DFT results

## rutile germanium dioxide (P4_2/mnm, no. 136), Si_{Ge}–Vac_{Ge} center, charge -3, spin 1/2, about C1 symmetry, nucleus: Ge with 6 O at 1.88 to 1.93 Å, 3.16 Å from the atom with the most spin
PBEsol on HSE06 geometries results
remark: the isotropic part lacks core polarization
isotropic ⁷³Ge hyperfine constant: 2.19 MHz
⁷³Ge anisotropic hf coupling A_aniso (A∥ = A_iso + 2A_aniso): -0.07 MHz

## diamond-cubic Ge (Fd-3m), Pt on Ge's site, at the measured lattice, charge +1, spin 1/2, about C3v symmetry, nucleus: Ge with 4 Ge at 2.44 to 2.46 Å, 4.05 Å from the atom with the most spin, mean of 3 alike
PBEsol on HSE06 geometries results
remark: sensitive to the k-mesh; rough, as it's sensitive to the k-mesh; the isotropic part lacks core polarization
isotropic ⁷³Ge hyperfine constant: -22.3 MHz
⁷³Ge anisotropic hf coupling A_aniso (A∥ = A_iso + 2A_aniso): -1.56 MHz